the reaction N2H4* + I* → NH2NH* + HI* on Mo(110) precovered with 5.3 I per nm², 1.12 nm² cell / harmonic transition-state theory on rev-vdW-DF2 (remark: this method missed its lab check on clean surfaces' barriers; the barrier may be too high, as the path starts above the reactants' lowest state) / log₁₀(k_−1/s⁻¹), reverse step, per site with θ = 1 for each reacting adsorbate, T = 300 °C 4.9
gas-phase ion-pair formation e⁻ + PdH(hfac) → PdH⁺ + hfac⁻ + e⁻, hfac: hexafluoroacetylacetonato / PBE0-D3(BJ)//ωB97X-D3(BJ) (remark: not checked against measurements) / 0 K thermochemical limit for the reaction 7.51 eV
hydroxylated monoclinic HfO2(001), with 7.6 bridging OH per nm², band of the O-H stretch of hydrogen-bonded OH bonded to two Hf (the 2nd highest in wavenumber of 3 such; one mode per cell) at the reacting site before the step O-H* + (O)2HfCl2* → (O)3HfCl* + HCl (earlier: HfCl4 binds at O-H and loses Cl as HCl, then the grafted group loses Cl as HCl to another O-H; one surface proton had also moved), 1.1 nm² cell / rev-vdW-DF2 (remark: not checked against measurements) / infrared intensity I⊥ (per cell, field perpendicular to the surface plane) 2.6 km/mol
initially bare Ru(0001), then modified (added S: 1.3 per nm²), recoil ejection of S from the surface, kick along the outward normal to the S atom, which has 3 S-Ru bonds to the surface and is outermost, 0.76 nm² cell at 0 K, one trajectory after a recoil of 6.482 eV / r²SCAN molecular dynamics / S kinetic energy perpendicular to the surface at 8.76 fs 5.23 eV / S kinetic energy perpendicular to the surface at 19.39 fs 3.13 eV / S kinetic energy perpendicular to the surface at 33.94 fs 1.48 eV / S kinetic energy perpendicular to the surface at 51.18 fs 0.79 eV / S kinetic energy perpendicular to the surface at 80.8 fs 0.38 eV
RP-phase Sr5Ti4O13 co-doped with 1 La at the Sr site and 1 Al at the Ti site per 2 f.u., most stable ordering found, fully relaxed to zero stress, space group C2, a ≤ b in the undistorted Ruddlesden-Popper cell / LDA (remark: the same calculation in PBEsol on the r2SCAN+rVV10 structure missed its lab check; its symmetry isn't settled) / optical relative permittivity parallel to a 5.64 / ε∞ along b 5.59 / ε∞ along c 5.44
an N vacancy with added F near the interface of Si3N4 on the polar faces of GaN, 1.4 Å into the GaN from interface 1, the Ga face, (0001), of GaN against Si3N4 / r²SCAN (remark: one site in one model; shallow levels aren't counted) / stable charge state at the VBM of GaN 2 e / stable charge state at the CBM of GaN 0.00 e
alpha-alumina [R-3c], Ca_{Al}–Si_{Al} complex, minimum-energy configuration at every charge state / r²SCAN (remark: not checked against measurements) / min eig(Pij), elastic dipole tensor, q = -2, EF − E_VBM = 0 (positive for expansion) 15.0 eV / second-largest principal value of the elastic dipole tensor Pij at q = -2 with the Fermi level at the valence band edge (positive sign for expansion) 43.7 eV / P1 in the -2 charge state for EF = Ev (elastic dipole principal values ordered P1 ≥ P2 ≥ P3, positive for dilatation of the crystal) 48.2 eV
amorphous InGaO_x (In/Ga = 3/1), In atom (bonded to 5 O; 3.37 Å from the defect) at interstitial H (charge +1; as a hydroxyl; nearest metals In at 2.6 Å, In at 2.6 Å, In at 2.6 Å, In at 2.8 Å and In at 3.2 Å) / r²SCAN (remark: not checked against measurements; a learned potential made the glass; includes a lasting rearrangement of the glass; without the cell's charged background, about 0.2 eV higher per unit of positive charge; with the core hole its sign may differ) / initial-state ΔBE(In 1s) vs. the In mean in the defect-free film 0.10 eV / initial-state In 1s core-level shift (CLS) from the same atom's binding energy in the pristine structure 0.05 eV
amorphous Ga-Zn oxide (Ga:Zn = 1:5), Zn atom (with a share of the trapped electrons; neighbours O at 1.89 and 1.93 Å; nearest metal Ga at 2.45 Å; 1.57 Å from the defect) at an O vacancy (charge 0; the missing O was bonded to 1 Ga and 2 Zn; nearest metals Zn at 1.6 Å, Zn at 1.6 Å, Ga at 1.6 Å, Zn at 3.2 Å and Zn at 3.4 Å) / HSE06 ΔSCF on r²SCAN geometries (remark: not checked against measurements; a learned potential made the glass) / Zn 2p BE shift vs. mean Zn BE of the defect-free film 0.36 eV
surface step Zn(hfac)* → Zn* + hfac* on Cu(111), hfac: hexafluoroacetylacetonate / harmonic transition-state theory on RPBE//rev-vdW-DF2 (remark: only an estimate, as no saddle converged) / log10 of the forward rate constant in s⁻¹ at 200 °C -13.9 / log10 of the forward rate constant in s⁻¹ at 300 °C -9.2 / log10 of the forward rate constant in s⁻¹ at 400 °C -6.0 / log₁₀(k_−1/s⁻¹), reverse step, per site with θ = 1 for each reacting adsorbate, T = 300 °C 4.4
AlN(10-10) with one OH on each surface Al atom and one H on each surface N atom, Ti atom (bonded to 4 Cl, and to 2 O of the surface) of intact adsorbed TiCl4, surface concentration Γ = 1.08 nm⁻² / r²SCAN+rVV10 (remark: the surface is metastable, as it has a lower form) / shortest Ti–Cl bond 2.22 angstrom / maximum bond distance r_max(Ti–Cl) 2.40 angstrom / adsorbate–substrate bond distance d(Ti–O) 2.15 angstrom / height relative to the topmost heavy atom of the surface before adsorption 1.6 angstrom
amorphous SiO2 with 4.1 OH/nm², reaction O-H* + O-SiH2Me* → (O)2SiHMe* + H2 (later ligand exchange; following O-H* + SiH3Me → O-SiH2Me* + H2; the grafted Si is bonded to one O of the surface), cell cross-section 1.45 nm² parallel to the surface / ωB97M-V//r²SCAN+rVV10 (remark: not checked against measurements; one patch of a glass that a learned potential made) / net reaction energy to the desorbed, separated products -0.71 eV / reaction energy to the adsorbed products, before desorption -0.78 eV / energy needed to release the adsorbed product into the gas phase 0.06 eV